Computed values

Formula, Space group, Method, Modulus of rigidity (G) [GPa], Young's modulus E [GPa], Poisson's coefficient ν, Volumetric mass density [g/cm3], Bulk modulus [GPa], Universal anisotropy
CrTi4S8, C2/m, r²SCAN, 48.4, 115, 0.18, 3.54, 57.7, 0.44
IrP₂Ti₆, "P-62m, hexagonal", r²SCAN, 79.7, 204, 0.28, 6.48, 155, 0.31